First-principles data

hafnium titanium molybdenum silicide (HfTi₄Mo₃Si₈) in Pmm2, substitutional In on the Si site (site 2 of 4), substituted fraction x = 1/16 | r2SCAN meta-GGA | DOS within ~0.4 eV of EF 0.531 states/eV per atom
calcium cadmium oxide (Ca₂CdO₃), (001) surface slab, approx. thickness: 10 Å, orientation: {110} (parent cubic basis), substitution: Mg for outermost Ca | HSE06 hybrid DFT | IP 5.35 eV
TiAuAl intermetallic in F-43m, (110) slab, t_film = 10.7 Å | r2SCAN meta-GGA | calculated band gap 0.00 eV
calcium gold phosphide (CaAu₄P₂) in P4₂/mnm | r2SCAN meta-GGA | DOS within ~0.4 eV of EF 0.194 states/eV per atom
Pd₉Al₂Bi intermetallic in P4/mmm | vdW-DF2 | DOS within ~0.4 eV of EF 0.562 states/eV per atom
Hf₆GeAs₂ in P31m | HSE06 hybrid DFT | DOS within ~0.4 eV of EF 0.292 states/eV per atom
Co₃Ni intermetallic in P6₃/mmc | HSE06 hybrid DFT (remark: doubtful: the run may have ended in a false, metastable or unconverged electronic or spin state) | DOS within ~0.4 eV of EF 0.392 states/eV per atom | electron spin polarization in an energy window around EF -54.55 % | max. atomic spin moment ms 2.046 Bohr magnetons
Ta₃NbRh₁₂ intermetallic in Im-3m | MACE-MPA-0 (machine-learned potential) | volume 14.9 Å³ per atom